First-principles data

- orthorhombic Zn4CdTe4Se (Imm2): r2SCAN+rVV10 pressure shift rate of the highest-frequency vibrational mode 7.1 cm-1/GPa, mode Grüneisen parameter γ(ω_max) 1.73, min. Grüneisen γ (modes ≥ 50 cm-1) -1.4, K 53 GPa